| formula | symmetry | system | theory | remark | E$_f$ [eV per atom] |
|---|---|---|---|---|---|
| hexagonal Ta$_4$Nb$_2$C$_3$N$_3$ | P-62m, #189 | 1/1 superlattice | PBEsol | - | -0.84 |
| orthorhombic VWGe$_2$Si$_2$ | Cmmm, #65 | - | SCAN | doubtful: it includes the strain energy of another functional's geometry | -0.18 |
| trigonal Ge$_4$S$_4$Se$_3$Te | P3m1, #156 | - | LDA | - | -0.22 |
| monoclinic TaNbSb$_4$ | P2/m, #10 | 1/1 superlattice | LDA | doubtful: it includes the strain energy of another functional's geometry | -0.27 |
| monoclinic Nb$_2$PSbS$_2$ | Cm, #8 | - | PBEsol | doubtful: it includes the strain energy of another functional's geometry | -0.74 |
| monoclinic Mg$_2$CdZnSe$_2$S$_2$ | C2/m, #12 | 2/2 superlattice | MACE-MPA-0+D3(BJ) (machine-learned potential) | - | -0.98 |
| cubic ThBi$_3$ | Pm-3m, #221 | - | LDA | doubtful: it includes the strain energy of another functional's geometry | -0.38 |
| triclinic ZrSnS$_3$Te | P1, #1 | 3/3 superlattice | r2SCAN | - | -0.80 |
| monoclinic TiW$_2$VC$_2$ | Pm, #6 | - | SCAN | doubtful: it includes the strain energy of another functional's geometry | -0.37 |
| Mg2CdAs2 | P-4m2 | - | MACE-MPA-0 (machine-learned potential) | - | -0.37 |
| orthorhombic Ba$_2$ZrTiO$_6$ | Pmm2, #25 | - | MACE-MPA-0 (machine-learned potential) | - | -3.30 |
| VS$_2$ (vanadium disulfide) | - | atomically thin sheet | LDA | doubtful | -1.02 |